Computed values

CsKNaP in P-3m1, neutral K-on-Na antisite, 32-atom cell / DFT-r2SCAN / mean outward shift of the defect site's first shell of neighbours: 0.112 Å / largest shift of a host atom: 0.112 Å
PtS in P42/m, Cr substituting for Pt (site 3 of 3), 1 in 16 / DFT-r2SCAN / lattice constant a: 6.451 Å / lattice constant c: 6.650 Å / mean distance from the doped site to its 4 nearest neighbours: 2.413 Å / change in volume per atom: 0.540 %
CaRh2GaGe in #107, (100) face, 4.2 Å thin film / SG4 (remark: doubtful: it includes the strain energy of another functional's geometry) / surface energy: 1.61 J/m²
Pd5Ge in C2/m, (110) surface, 13.3 Å film / DFT-r2SCAN / mean distance to the nearest neighbour: 2.484 Å / distance between the film's outermost nuclei: 11.56 Å / shortest distance between two atoms: 2.408 Å
MgPtP in #26 / DFT-r2SCAN / density of states within about 0.4 eV of the Fermi level: 0.209 states/eV per atom
CsCl-type LuCd in #221, (110) face, 12.8 Å thin film / DFT-HSE06 / density of states within about 0.2 eV of the Fermi level: 0.594 states/eV per atom
Nb4O5 in #137, point defect F_O (site 1 of 2), on 1 of 20 sublattice sites / SevenNet-0 (machine-learned potential) / substitution energy: 0.05 eV
MnPd12Au3 in #123 / DFT-r2SCAN (remark: doubtful) / spin polarisation near the Fermi level: -11.97 %
AgIn2Te3I in Cm, (010) surface, 4.4 Å film / DFT-r2SCAN / surface energy: 0.25 J/m²
Ga7N3As4 in #146, point defect S_N, on 1 of 6 sublattice sites / SevenNet-0 (machine-learned potential) / substitution energy: -1.17 eV
Sc3HfSn2C2 in #156, (11-20) face, 5.0 Å thin film / HISS (remark: doubtful: it includes the strain energy of another functional's geometry) / surface energy: 1.85 J/m²
SrCaIrGaO6 in #8 / DFT-PBEsol / density of states within about 0.4 eV of the Fermi level: 0.477 states/eV per atom / spin polarisation near the Fermi level: -24.53 % / largest spin moment on one atom: 0.895 μB / energy of mixing from Sr2IrGaO6 and Ca2IrGaO6 in the C2/m structure: 6.375 meV/atom